[DFT (PBEsol)] tantalum disilicide [#180], Ta lattice sites left vacant at random, 12.2 per 100 lattice sites, or 37% of the Ta sites: d_min(Ta–Ta) = 3.00 Å, d_min(Ta–Si) = 2.49 Å, d_min(Si–Si) = 2.35 Å